Computed values

Calculations on CaNiPH in P63mc with MS0 yield a calculated Eg of 0.00 eV. With LDA, we obtain for CuZr in Pm-3m a calculated Eg of 0.00 eV. With TPSS, we obtain for AuZn5 in Amm2 a calculated Eg of 0.00 eV. With GGA-PBEsol, we obtain for Rb2CaMgSb2 in P-4m2 (+1% strain along the [001] axis, no transverse cell relaxation) a calculated Eg of 1.18 eV. Calculations on AuRhO2 in R-3m with r²SCAN yield a calculated Eg of 0.67 eV. With r²SCAN, we obtain for VMnPd6 in P4/mmm a calculated Eg of 0.00 eV. With HLE17, we obtain for Be3Zn3S4Te2 in P3m1 a calculated Eg of 2.21 eV. With HSE12s, we obtain for YCo2Si2 in I4/mmm (at 20 gigapascals) a calculated Eg of 0.00 eV.